Q: What does ωB97X-D3(BJ) give for the gas-phase abstraction NiCl2 + SiH3 → NiCl + SiH3Cl?
A: The q_Hirshfeld(Ni) in product 1 is 0.33 e, the length of the newly formed Si–Cl bond in the second product is 2.05 Å, the Mayer bond order between the newly bonded Si and Cl atoms in the second product is 1.13 and the q_Hirshfeld(Si) in product 2 is 0.34 e.

Task: estimate the ωB97X-D3(BJ) result for the gas-phase abstraction Ni(acac)2 + OH → Ni(CH3C(O)CHC(CH2)O)(acac) + H2O (acac: acetylacetonate) (remark: a ground state's spin is unsure).
Answer: q_Hirshfeld(Ni) in product 1 0.42 e